First-principles data

## OH-functionalized (0001) surface of 4H-SiC (one Si–OH bond per top Si atom), etch step (*C)3Si(OH) + HF(g) → (*C)2SiF(OH) + *CH (HF breaking the Si-C back bond), lateral cell size: 0.98 nm²
r²SCAN+rVV10 results
remark: not checked against measurements; on the hexagonally stacked one of this polytype's two terraces
reactant adsorption energy (negative if bound): -0.54 eV
ΔE (separated reactants → product): 1.33 eV

## Si(111):H (1 H per top Si), etch step (*Si)GeHCl2 + HF(g) → *SiH + GeHCl2F(g) (HF breaking the last Ge-Si back bond), lateral cell size: 1.15 nm²
HSE06-D3(BJ)//r²SCAN+rVV10 results
remark: not checked against measurements
reactant adsorption energy (negative if bound): -0.25 eV
E_rxn (non-interacting products minus non-interacting reactants): 0.36 eV
relative energy of the adsorbed product state (separated reactants = 0): 0.03 eV
desorption energy E_des of the volatile product: 0.33 eV